{"compound": "wurtzite-stannite CdCu2GeS4", "method": "DFT-r2SCAN", "effective hole mass parallel to a [m_e]": 0.54, "hole effective mass along [001] [m_e]": 1.8, "effective mass of holes in the b direction [m_e]": 1.9}
{"compound": "C21H15BrN2S", "space_group": "P-1", "method": "r2SCAN+rVV10", "mh* (10° from c*) [m_e]": 2.6, "hole effective mass mh* at 4° from the b* axis [m_e]": 6.4, "effective mass of holes at 2° to the a-axis [m_e]": 17}
{"compound": "CaFe2O4-type Ho2BaO4", "method": "DFT-r2SCAN", "hole effective mass along [001] [m_e]": 2.1, "effective mass of holes in the b direction [m_e]": 2.5, "effective hole mass parallel to a [m_e]": 5.9}
{"compound": "C7H5CuN6S", "space_group": "P21/c", "method": "r2SCAN+rVV10", "effective hole mass parallel to a [m_e]": 1.0, "mh* (⊥ ab plane) [m_e]": 15}
{"compound": "CsCrO4H", "space_group": "P2_1/c", "method": "DFT-r2SCAN", "effective mass of holes at 8° to the a-axis [m_e]": 27}
{"compound": "ZrCu3Fr2F12", "space_group": "R-3m", "method": "DFT-r2SCAN", "mh* (ab plane) [m_e]": 14, "hole effective mass along [001] [m_e]": 9.3}
{"compound": "TiNaCsO3", "space_group": "Cmcm", "method": "DFT-r2SCAN", "hole effective mass along [001] [m_e]": 0.79, "effective mass of holes in the b direction [m_e]": 22, "effective hole mass parallel to a [m_e]": 41}
{"compound": "C4H8N12O6", "space_group": "P2_1/c", "method": "r2SCAN+rVV10", "hole effective mass at 9° from [10−1] [m_e]": 1.8, "hole effective mass at 11° from [101] [m_e]": 3.3, "effective mass of holes in the b direction [m_e]": 4.4}
{"compound": "SiO2", "space_group": "Cc", "method": "DFT-r2SCAN", "effective mass of holes at 4° to the c-axis [m_e]": 1.4, "effective mass of holes in the b direction [m_e]": 6.6, "hole effective mass at 4° from the a* axis [m_e]": 18}
{"compound": "LiCoSe2O8", "space_group": "C2/m", "method": "r2SCAN+U", "effective mass of holes in the b direction [m_e]": 1.6, "hole effective mass at 19° from [101] [m_e]": 6.7, "hole effective mass at 6° from [10−1] [m_e]": 21}
{"compound": "NbLaNaKO5", "space_group": "P4/nmm", "method": "DFT-r2SCAN", "mh* (ab plane) [m_e]": 1.7}
{"compound": "C15H13BrO5S", "space_group": "P-1", "method": "r2SCAN+rVV10", "hole effective mass at 4° from [1−10] [m_e]": 1.8, "hole effective mass at 14° from [110] [m_e]": 12}
{"compound": "TlH5P2O8", "space_group": "C2/c", "method": "DFT-r2SCAN", "hole effective mass along [001] [m_e]": 4.6, "hole effective mass perpendicular to the bc plane [m_e]": 8.9, "effective mass of holes in the b direction [m_e]": 16}
{"compound": "AuAgBaSe2", "space_group": "Cmme", "method": "r2SCAN+rVV10", "effective hole mass parallel to a [m_e]": 0.22, "effective mass of holes in the b direction [m_e]": 0.33, "hole effective mass along [001] [m_e]": 1.6}
{"compound": "Cr2XeF10", "space_group": "P-1", "method": "r2SCAN+U+rVV10", "effective mass of holes at 14° to the a-axis [m_e]": 34}
{"compound": "PuY2Rb2S6", "space_group": "C2/m", "method": "r2SCAN+rVV10", "effective mass of holes in the b direction [m_e]": 1.5, "effective hole mass parallel to a [m_e]": 1.8}
{"compound": "Na3MnBO7P", "space_group": "P2_1/m", "method": "r2SCAN+U", "effective mass of holes in the b direction [m_e]": 3.1}
{"compound": "MoW2Se2S4", "space_group": "P3m1", "method": "r2SCAN+rVV10", "mh* (ab plane) [m_e]": 0.54, "hole effective mass along [001] [m_e]": 9.8}
{"compound": "C6H9BrN4O", "space_group": "P-1", "method": "r2SCAN+rVV10", "effective hole mass parallel to a [m_e]": 1.6}
{"compound": "UTlTe2Cl", "space_group": "P2_1/m", "method": "r2SCAN+rVV10", "effective mass of holes in the b direction [m_e]": 0.46, "effective mass of holes at 2° to the c-axis [m_e]": 18}
{"compound": "VF4", "space_group": "C2/c", "method": "r2SCAN+U+rVV10", "mh* (3° from c*) [m_e]": 3.0, "effective mass of holes at 3° to the a-axis [m_e]": 31}
{"compound": "Na3Sr2PaS6", "space_group": "C2/m", "method": "r2SCAN+rVV10", "hole effective mass at 2° from the a* axis [m_e]": 1.5, "effective mass of holes in the b direction [m_e]": 1.8, "effective mass of holes at 2° to the c-axis [m_e]": 2.4}
{"compound": "IrAsS", "space_group": "Pmn2_1", "method": "DFT-r2SCAN", "effective mass of holes in the b direction [m_e]": 0.43, "effective hole mass parallel to a [m_e]": 0.51, "hole effective mass along [001] [m_e]": 0.71}
{"compound": "CuMnPdO4", "space_group": "Imma", "method": "r2SCAN+U", "hole effective mass along [001] [m_e]": 2.3, "effective hole mass parallel to a [m_e]": 3.5, "effective mass of holes in the b direction [m_e]": 3.6}
{"compound": "Fr4TlCl5", "space_group": "I4", "method": "r2SCAN+rVV10", "hole effective mass along [001] [m_e]": 1.0}
{"compound": "Ce2CN3Cl", "space_group": "Cmmm", "method": "DFT-r2SCAN", "effective mass of holes in the b direction [m_e]": 24, "hole effective mass along [001] [m_e]": 31}
{"compound": "KBaYB6O12", "space_group": "R3", "method": "DFT-r2SCAN", "mh* (ab plane) [m_e]": 6.9, "hole effective mass along [001] [m_e]": 39}
{"compound": "PbSbS2Cl", "space_group": "P2_1/m", "method": "r2SCAN+rVV10", "effective mass of holes in the b direction [m_e]": 0.84, "effective mass of holes at 3° to the a-axis [m_e]": 1.4, "mh* (3° from c*) [m_e]": 6.4}
{"compound": "Zr3GeO8", "space_group": "I-42m", "method": "DFT-r2SCAN", "mh* (ab plane) [m_e]": 2.8, "hole effective mass along [001] [m_e]": 2.4}
{"compound": "YPbNaF6", "space_group": "P4_2nm", "method": "DFT-r2SCAN", "mh* (ab plane) [m_e]": 2.2}
{"compound": "BaNd2S4", "space_group": "Pnma", "method": "r2SCAN+rVV10", "effective hole mass parallel to a [m_e]": 0.59, "effective mass of holes in the b direction [m_e]": 1.6, "hole effective mass along [001] [m_e]": 2.0}
{"compound": "UNa2O4", "space_group": "Pccn", "method": "DFT-r2SCAN", "effective mass of holes in the b direction [m_e]": 4.0, "effective hole mass parallel to a [m_e]": 4.1, "hole effective mass along [001] [m_e]": 6.7}